Calculated properties

r2SCAN predicts that Ta2Si (space group I4/mcm) has a bulk DOS at the Fermi level of 0.480 states/(eV atom).

r2SCAN predicts that Cu2Al3 (space group #164) has a bulk DOS at the Fermi level of 0.190 states/(eV atom).